Computed values

Within r²SCAN+rVV10//rev-vdW-DF2, an adsorbed acac layer on Co/Si-terminated CoSi2(110) (1.21 nm² cell, acac: acetylacetonate) (remark: not checked against measurements; the surface itself rearranges) is found to have a ΔE_f per adsorbate at θ = 4.1 nm⁻² (ref. CH4(g), H2O(g), H2(g)) of 5.25 eV. Within HSE06, La incorporated on the Zn sublattice (LaZn) in indium gallium zinc oxide (R3m, #160) (remark: a further charge may be stable; this method missed its lab check) is found to have a highest stable charge q of 1 e and a lowest stable defect charge state of 0.00 e. the gas-phase dissociative electron attachment e⁻ + AuMe(N2) → AuMe⁻ + N2 was studied in PBE0-D3(BJ)//ωB97X-D3(BJ) (remark: not checked against measurements), where its reaction threshold energy from thermochemistry at 0 K equals 0.05 eV. An H atom (of a hydroxyl; nearest O at 1.006 and 1.57 Å; its O has Ga at 2.00 Å (which has 6 O), Ga at 2.00 Å (5 O), Ga at 2.32 Å (5 O)) at interstitial H (charge +1; as a hydroxyl; nearest metals Ga at 2.4 Å, Ga at 2.5 Å, Ga at 2.6 Å, Ga at 2.6 Å and Ga at 2.7 Å) in amorphous Ga2O3 was studied in LAK on r²SCAN geometries (remark: such values missed their lab check, which had only other elements; a learned potential made the glass), where its ²H NMR quadrupolar coupling parameter C_Q equals 0.169 MHz and its quadrupolar asymmetry parameter η_Q equals 0.01.